DFT results

When a surface Ru atom (bonded to 3 H and 9 Ru, and to N of the adsorbate; 0.1 Å above the adsorbate-free surface's top heavy atom) beside intact adsorbed BuNH2 on Ru(0001), with a full layer of H in fcc hollows (coverage 0.99 per nm²) is calculated with r2SCAN ΔSCF on r2SCAN+rVV10 geometries (remark: its lab check passed, but had no case like this), the Ru 3d5/2 XPS peak position on a Fermi-referenced binding-energy scale calibrated with one measured line is 279.96 eV, the Ru 3d5/2 BE shift from the substrate signal is -0.04 eV, the Ru 3d5/2 CLS in the initial-state approximation, relative to the substrate peak is 0.05 eV and the final-state (screening) contribution to the Ru 3d5/2 binding energy shift from the substrate line is -0.09 eV.